Computed values

(100)-cut slab of B1-MgO (Fm-3m) with 7 cationic layers and vacuum on both sides, 3×3 cell, bare, doped with 1 Sr for Mg per 79 Å² cell, dopants in the second cation layer by r2SCAN+rVV10 (remark: not checked against measurements) => solution energy (taking up rock-salt SrO and giving off rock-salt MgO) 2.780 eV per Sr, change in vacuum-level discontinuity on dopant incorporation (surface near the dopants minus remote surface) 0.04 eV
free-standing (111) slab of monoclinic (P21/c) Hf0.5Zr0.5O2 with 6 cation layers, Hf and Zr in alternate planes, bare, doped with 1 Sr for Hf and 1 O vacancy per 49 Å² cell, dopants in the second cation layer by PBEsol on r2SCAN+rVV10 geometries (remark: not checked against measurements) => solution energy relative to rock-salt SrO and monoclinic HfO2 0.140 eV per Sr, change in vacuum-level discontinuity on dopant incorporation (surface near the dopants minus remote surface) -0.30 eV
a free-standing (111) film of 6 cation layers cut from monoclinic (P21/c) ZrO2, bare, doped with 1 Sr for Zr and 1 O vacancy per 49 Å² cell, dopants in the outermost cation layer by r2SCAN on r2SCAN+rVV10 geometries (remark: not checked against measurements) => solution energy relative to rock-salt SrO and monoclinic ZrO2 -0.649 eV per Sr, change in vacuum-level discontinuity on dopant incorporation (surface near the dopants minus remote surface) -0.35 eV